r²SCAN (on a learned potential's structures, which DFT didn't relax again where its forces were small, with any size correction from that potential's own relaxations) gives BiMoO4 (#52) (ion: O, by: vacancy, directions: 1) a V_O hopping barrier E_mig for the easiest percolating pathway of 0.35 eV. r²SCAN (on a learned potential's structures, which DFT didn't relax again where its forces were small, with any size correction from that potential's own relaxations) predicts that Sr4AlTaO8 (#65) (ion: O, by: vacancy, directions: 1) has a V_O hopping barrier E_mig for the easiest percolating pathway of 1.05 eV. r²SCAN+U+rVV10 (on a learned potential's structures, which DFT didn't relax again where its forces were small, with any size correction from that potential's own relaxations) gives Cs2NiO2 (#139) a V_O hopping barrier E_mig for the easiest percolating pathway of 0.61 eV. r²SCAN+U (on a learned potential's structures, which DFT didn't relax again where its forces were small, with any size correction from that potential's own relaxations) gives CaCu3O4 (#223) (ion: O, by: vacancy, directions: 1) a V_O hopping barrier E_mig for the easiest percolating pathway of 0.59 eV. r²SCAN (on a learned potential's structures, which DFT didn't relax again where its forces were small, with any size correction from that potential's own relaxations) predicts that ErAlO3 (Pnma) (remark: here with no correction for the supercell's size) has a V_O hopping barrier E_mig for the easiest percolating pathway of 0.73 eV. r²SCAN (on a learned potential's structures, which DFT didn't relax again where its forces were small, with any size correction from that potential's own relaxations) gives ferroelectric perovskite cadmium titanium oxide (#33) (remark: here with no correction for the supercell's size) a V_O hopping barrier E_mig for the easiest percolating pathway of 0.37 eV. r²SCAN (on a learned potential's structures, which DFT didn't relax again where its forces were small, with any size correction from that potential's own relaxations) gives Ag4Bi2O5 (Pnna) a V_O hopping barrier E_mig for the easiest percolating pathway of 0.47 eV. r²SCAN (on a learned potential's structures, which DFT didn't relax again where its forces were small, with any size correction from that potential's own relaxations) predicts that foordite tin niobate has a V_O hopping barrier E_mig for the easiest percolating pathway of 0.87 eV. r²SCAN+U (on a learned potential's structures, which DFT didn't relax again where its forces were small, with any size correction from that potential's own relaxations) predicts that ferberite (FeWO4) (P2/c) (remark: here with no correction for the supercell's size) has a V_O hopping barrier E_mig for the easiest percolating pathway of 0.90 eV. r²SCAN+U (on a learned potential's structures, which DFT didn't relax again where its forces were small, with any size correction from that potential's own relaxations) predicts that triclinic copper(II) tungstate (#2) has a V_O hopping barrier E_mig for the easiest percolating pathway of 1.18 eV. r²SCAN (on a learned potential's structures, which DFT didn't relax again where its forces were small, with any size correction from that potential's own relaxations) predicts that BaSb2O6 (P-31m) has a V_O hopping barrier E_mig for the easiest percolating pathway of 1.08 eV. r²SCAN (on a learned potential's structures, which DFT didn't relax again where its forces were small, with any size correction from that potential's own relaxations) gives strontium zinc oxide (#62) a V_O hopping barrier E_mig for the easiest percolating pathway of 0.93 eV. r²SCAN (on a learned potential's structures, which DFT didn't relax again where its forces were small, with any size correction from that potential's own relaxations) predicts that calcite-type gallium borate has a V_O hopping barrier E_mig for the easiest percolating pathway of 1.13 eV. r²SCAN (on a learned potential's structures, which DFT didn't relax again where its forces were small, with any size correction from that potential's own relaxations) gives Ra7Co6O19 (#12) (remark: here with no correction for the supercell's size) a V_O hopping barrier E_mig for the easiest percolating pathway of 0.80 eV. r²SCAN (on a learned potential's structures, which DFT didn't relax again where its forces were small, with any size correction from that potential's own relaxations) gives Sr6SnO8 (#225) a V_O hopping barrier E_mig for the easiest percolating pathway of 1.42 eV. r²SCAN (on a learned potential's structures, which DFT didn't relax again where its forces were small, with any size correction from that potential's own relaxations) predicts that MnIrO4 (I41md) (remark: here with no correction for the supercell's size) has a V_O hopping barrier E_mig for the easiest percolating pathway of 1.78 eV. r²SCAN (on a learned potential's structures, which DFT didn't relax again where its forces were small, with any size correction from that potential's own relaxations) gives Ba3MgTa2O9 (P-3m1) (ion: O, by: vacancy, directions: 1) a V_O hopping barrier E_mig for the easiest percolating pathway of 0.83 eV. r²SCAN (on a learned potential's structures, which DFT didn't relax again where its forces were small, with any size correction from that potential's own relaxations) gives Ba4FePaO8 (#65) (remark: here with no correction for the supercell's size) a V_O hopping barrier E_mig for the easiest percolating pathway of 0.32 eV. r²SCAN (on a learned potential's structures, which DFT didn't relax again where its forces were small, with any size correction from that potential's own relaxations) gives mullite-type Bi2Al4O9 (remark: here with no correction for the supercell's size) a V_O hopping barrier E_mig for the easiest percolating pathway of 1.39 eV. r²SCAN (on a learned potential's structures, which DFT didn't relax again where its forces were small, with any size correction from that potential's own relaxations) predicts that CuMg3O4 (#140) (ion: O, by: vacancy, directions: 1) has a V_O hopping barrier E_mig for the easiest percolating pathway of 2.25 eV. r²SCAN (on a learned potential's structures, which DFT didn't relax again where its forces were small, with any size correction from that potential's own relaxations) gives La2CoO4 (P42/ncm) (ion: O, by: vacancy, directions: 1) (remark: here with no correction for the supercell's size) a V_O hopping barrier E_mig for the easiest percolating pathway of 1.04 eV. r²SCAN (on a learned potential's structures, which DFT didn't relax again where its forces were small, with any size correction from that potential's own relaxations) gives FeIrO4 (#109) a V_O hopping barrier E_mig for the easiest percolating pathway of 1.04 eV. r²SCAN+U (on a learned potential's structures, which DFT didn't relax again where its forces were small, with any size correction from that potential's own relaxations) predicts that Cu2MgO3 (#59) (remark: here with no correction for the supercell's size) has a V_O hopping barrier E_mig for the easiest percolating pathway of 1.43 eV. r²SCAN (on a learned potential's structures, which DFT didn't relax again where its forces were small, with any size correction from that potential's own relaxations) predicts that SrMgO2 (P3121) (ion: O, by: vacancy, directions: 1) has a V_O hopping barrier E_mig for the easiest percolating pathway of 0.77 eV. r²SCAN+U (on a learned potential's structures, which DFT didn't relax again where its forces were small, with any size correction from that potential's own relaxations) gives tungstic oxide (#14) (remark: here with no correction for the supercell's size) a V_O hopping barrier E_mig for the easiest percolating pathway of 0.64 eV. r²SCAN+U (on a learned potential's structures, which DFT didn't relax again where its forces were small, with any size correction from that potential's own relaxations) predicts that Y2MoO5 (Pnma) (remark: here with no correction for the supercell's size) has a V_O hopping barrier E_mig for the easiest percolating pathway of 0.73 eV. r²SCAN (on a learned potential's structures, which DFT didn't relax again where its forces were small, with any size correction from that potential's own relaxations) gives NaNdO2 (I41/amd) a V_O hopping barrier E_mig for the easiest percolating pathway of 0.78 eV. r²SCAN (on a learned potential's structures, which DFT didn't relax again where its forces were small, with any size correction from that potential's own relaxations) gives Ca6VO8 (#225) a V_O hopping barrier E_mig for the easiest percolating pathway of 1.70 eV.